Computed values

PBEsol+DMFT run on Pt2Ni2CuRu3 [Fmmm], +1% biaxial strain in the (001) plane finished: largest lasting moment of a d shell in the paramagnet = 0.409 μB, largest instantaneous moment of a d shell = 1.616 μB, mass enhancement of the quasiparticles = 1.374
PBEsol run on GaNiTa [F-43m], -2% biaxial strain in the (001) plane finished: volume = 14.9 Å³ per atom